Simulation summary

Ti2Ga in P63/mmc by B3LYP => magnetization M 0.32 μ_B/atom